Simulation summary

Crystal & Space group & System & Theory & Remark & Result & observed \\
\hline
ordered Ga$_{0.75}$Al$_{0.25}$N & P-43m & uniaxial [001] strain of +0.8% & PBEsol on HSE06 bands + spin-orbit coupling & doubtful & one-third of the trace of the hole mobility tensor at 300 K 59.08 cm² V⁻¹ s⁻¹; longitudinal hole mobility μ$_{h}$ (along the stress, T = 300 K) 54.43 cm² V⁻¹ s⁻¹; 300 K mobility of holes averaged over directions perpendicular to the stress 61.41 cm² V⁻¹ s⁻¹ & - \\
InN & F-43m & -2.4% uniaxial strain along [111] & PBEsol on HSE06 bands + spin-orbit coupling & doubtful & one-third of the trace of the hole mobility tensor at 300 K 199.6 cm² V⁻¹ s⁻¹; longitudinal hole mobility μ$_{h}$ (along the stress, T = 300 K) 456.8 cm² V⁻¹ s⁻¹; 300 K mobility of holes averaged over directions perpendicular to the stress 71.07 cm² V⁻¹ s⁻¹ & unstrained InN (wurtzite, P63mc): hole mobility = 30 cm²/(V s) (300 K) \\
2H-MoTe$_{2}$ & P6$_{3}$/mmc & - & PBEsol on HSE06 bands + spin-orbit coupling & - & one-third of the trace of the hole mobility tensor at 300 K 93.20 cm² V⁻¹ s⁻¹; basal-plane μ$_{p}$ at 300 K 114.5 cm² V⁻¹ s⁻¹; out-of-plane (c-axis) hole mobility at 300 K 50.67 cm² V⁻¹ s⁻¹; average hole mobility in the strained plane at 300 K 114.5 cm² V⁻¹ s⁻¹; μ$_{h}$ (300 K, perpendicular to the strained plane) 50.67 cm² V⁻¹ s⁻¹ & - \\
AlB$_{2}$P$_{2}$As & I-4m2 & - & PBEsol on HSE06 bands + spin-orbit coupling & doubtful & one-third of the trace of the hole mobility tensor at 300 K 1049 cm² V⁻¹ s⁻¹; basal-plane μ$_{p}$ at 300 K 1072 cm² V⁻¹ s⁻¹; out-of-plane (c-axis) hole mobility at 300 K 1004 cm² V⁻¹ s⁻¹; average hole mobility in the strained plane at 300 K 1072 cm² V⁻¹ s⁻¹; μ$_{h}$ (300 K, perpendicular to the strained plane) 1004 cm² V⁻¹ s⁻¹ & - \\
ordered Sn$_{0.25}$Si$_{0.25}$Ge$_{0.5}$ & P-4m2 & -0.75% equibiaxial strain in (001) & PBEsol on HSE06 bands + spin-orbit coupling & doubtful & one-third of the trace of the hole mobility tensor at 300 K 3673 cm² V⁻¹ s⁻¹; μ$_{h}$ (300 K, perpendicular to the strained plane) 3307 cm² V⁻¹ s⁻¹ & - \\
TiSiC$_{2}$ & R3m & - & PBEsol on HSE06 bands + spin-orbit coupling & - & one-third of the trace of the hole mobility tensor at 300 K 50.77 cm² V⁻¹ s⁻¹; basal-plane μ$_{p}$ at 300 K 35.63 cm² V⁻¹ s⁻¹; out-of-plane (c-axis) hole mobility at 300 K 81.03 cm² V⁻¹ s⁻¹ & - \\